Simulation summary

Crystal	Space group	Theory	Remark	Result
BaPtZnGa2	I-4m2	HSE06	-	volume per atom 22.1 Å3/atom
KCd2InSe4	I-42m	MS1	doubtful: it relaxed to a cell whose proportions differ from the given one's by over 8%	ΔEf -0.72 eV/atom